Simulation summary

ZrTa2C in P4/nmm, tetragonal by r2SCAN -> volume per atom 15.9 Å³/atom
Sc4Zn in C2/m, monoclinic by r2SCAN -> magnetic moment 0.00 μB/atom
Ba3Lu2O6 in I4/mmm, tetragonal by DD-r2SCANH with spin-orbit coupling -> calculated energy gap 4.83 eV
VFe4Co in P3m1, trigonal, double counting: fixed, bands: r2scan, kelvin: 600 by r2SCAN+DMFT at 600 K with a fixed double counting -> relative change in resistivity for a tenfold reduction in the assumed scattering rate 13 %, thermoelectric power factor S²σ of the paramagnetic phase at 600 K from DMFT 2.6 μW/(cm K²), paramagnetic DMFT electronic thermal conductivity at 600 K 18.4 W/m·K
ordered InAs0.25P0.75 in Amm2, orthorhombic by HSE06 -> calculated energy gap 1.05 eV
Sr3Ga2O6 in Cmc2_1, orthorhombic by r2SCAN -> magnetic moment 0.00 μB/atom
CrB-type titanium monoboride by r2SCAN -> shear modulus G 202 GPa, elastic modulus (E) 462 GPa [experiment: TiB (Pnma): Young's modulus = 467 GPa (whisker)]
Zr3Mn4Ge4 in Immm, orthorhombic by r2SCAN, for the best-conducting or the mean polarisation (remark: above a zero of ε1 at 0.80 eV that is too damped to count) -> lowest plasmon energy (best-conducting or mean polarization) 18.22 eV
niobium(IV) chloride in C2/m, monoclinic by Boltzmann equation in r2SCAN+rVV10 -> fraction of the phonon thermal conductivity carried by interband tunneling at 300 K (r2SCAN BTE) 5.81 %, κL,max/κL,min at 300 K (r2SCAN, BTE) 9.37, minimum principal component of κph(300 K) from the BTE at the r²SCAN level 0.71 W/m·K, mean relative spectral width of the phonon modes at 300 K from Boltzmann transport theory at the r²SCAN level 2.42 %, average lattice thermal conductivity at 300 K (r2SCAN+rVV10) 2.76 W/m·K
HfSnO4 in P2/c, monoclinic by r2SCAN (remark: with a line 94% as strong at 242 cm⁻¹) -> frequency of the most intense Raman mode in the 120–400 cm⁻¹ range 286 1/cm
WMn3B4 in Pm by r2SCAN+DMFT at 600 K with a fixed double counting -> relative change in resistivity for a tenfold reduction in the assumed scattering rate 10 %, thermoelectric power factor S²σ of the paramagnetic phase at 600 K from DMFT 0.3 μW/(cm K²), paramagnetic DMFT electronic thermal conductivity at 600 K 12.8 W/m·K
NiNb2O4(SeO3)2 in P-1, triclinic by r2SCAN+U -> E_f -1.90 eV per atom
La3Al2Sn2 in Immm, orthorhombic by r2SCAN+rVV10 -> magnetic moment 0.00 μB/atom
chalcopyrite MgSnP2 by r2SCAN+rVV10 -> a-axis lattice thermal conductivity at 300 K (r2SCAN, phonon BTE) 17.87 W/m·K, κ_lat,b (300 K, BTE, r2SCAN) 17.87 W/m·K, r2SCAN BTE lattice thermal conductivity along c at 300 K 20.31 W/m·K, phonon mean free path at which the normalized cumulative κL reaches 0.5 (BTE with r2SCAN, T = 300 K) 239.0 nm, mean κ_lat at 300 K with no phonon–isotope scattering (r2SCAN phonon BTE) 19.71 W/m·K, Γ_4ph/Γ_total of heat-carrying phonons at 300 K (r2SCAN, BTE) 8.2 %
BaMg5In2 in Immm by r2SCAN -> volumetric mass density 3.67 g/cc, energy above the convex hull of competing phases 12 meV per atom, cohesive energy Ec 2.17 eV per atom, Fermi-level density of states 0.36 per eV per atom
ordered Mg0.25Hg0.25Zn0.5S in I-42m, tetragonal by HSE06 -> calculated energy gap 2.66 eV